Compound, Space group, System, Functional, Remark, Result
rhombohedral Ta6NbC7 (tantalum niobium carbide), R-3m, -, SevenNet-0 (machine-learned potential), -, elastic stiffness constant C44 176.2 GPa; Voigt-Reuss-Hill Poisson ratio ν_VRH 0.319
hexagonal NaHg2 intermetallic, P6/mmm, "(10-10)-oriented surface, 9.0 Å thick film", DFT-LDA, doubtful: it includes the strain energy of another functional's geometry, surface energy σ 0.70 J/m^2
ZnSiN2, P3m1, "(11-20) surface, 10.7 Å film", HSE06@PBE, -, calculated minimum direct band gap 2.364 eV
TiSeS, P-3m1, -, DFT-LDA, -, density of electronic states g(E) within roughly 0.4 eV on either side of the Fermi level 0.291 states/eV per atom
rhombohedral RuCo2Ni2 intermetallic, R-3m, -, AM05, doubtful: it includes the strain energy of another functional's geometry, ΔHf 0.13 eV/atom
rhombohedral SnSi3 (tin silicide), R3m, "(11-20)-oriented surface, 8.1 Å film with H-terminated surfaces", HSE06 hybrid DFT, -, E_vac − E_CBM 3.27 eV
cubic RuNiAl2 intermetallic, Fm-3m, "nickel-site manganese (Mn_Ni), substituted fraction x = 1/8", DFT (PBE), -, substitution energy E_sub 0.77 eV
RhAl, R-3m, -, LAK, doubtful, density of electronic states g(E) within roughly 0.4 eV on either side of the Fermi level 0.268 states/eV per atom
trigonal Sn3SSeTe, P3m1, -, r2SCAN meta-GGA, -, cell parameter a 4.274 Å; cell parameter along the c axis 10.80 Å
monoclinic Pt3TeSSe4, Cm, -, GFN1-xTB (tight binding), -, density of electronic states g(E) within roughly 0.4 eV on either side of the Fermi level 0.192 states/eV per atom
trigonal MgZnSSe, P3m1, "(11-20)-oriented surface, 6.0 Å thick film", HSE06@PBE, -, ionization potential (IP) 6.75 eV
SnGe3, R3m, "(11-20) surface, 6.4 Å film, hydrogen-capped", DFT (PBE), -, ionization potential (IP) 4.66 eV